{"compound": "3C-SiC", "space_group": "F4̄3m", "system": "P–O defect pair (P(Si)–O(C)), 3C polytype, charge +1, C3v symmetry, atom: the defect's O, with 3 Si as neighbours", "method": "r²SCAN", "on-site force constant along the stiffest axis (all other atoms fixed) [eV/Å²]": 15.6, "self-force constant along the middle principal axis with the rest of the lattice frozen [eV/Å²]": 14.9, "minimum principal value of the onsite force-constant tensor Φ_ii (all other atoms clamped) [eV/Å²]": 11.6}
{"compound": "beta-Ga₂O₃", "space_group": "C2/m", "system": "N–Li defect pair (N(O)–Li(Ga)), charge +2, at a 3-fold site of O and a 4-fold site of Ga, C1 symmetry, atom: the defect's N, with 2 O, 1 Ga and 1 Li as neighbours", "method": "r²SCAN", "on-site force constant along the stiffest axis (all other atoms fixed) [eV/Å²]": 41.8, "self-force constant along the middle principal axis with the rest of the lattice frozen [eV/Å²]": 33.5, "minimum principal value of the onsite force-constant tensor Φ_ii (all other atoms clamped) [eV/Å²]": 7.22}